Computed values

compound & space group & functional & remark & energy of mixing from Cu8GaGe2 and Cu8GaSi2 in the Immm structure [meV/atom] \\
\hline
Cu8GaSiGe & Imm2 & LDA & doubtful: it includes the strain energy of another functional's geometry & -0.223 \\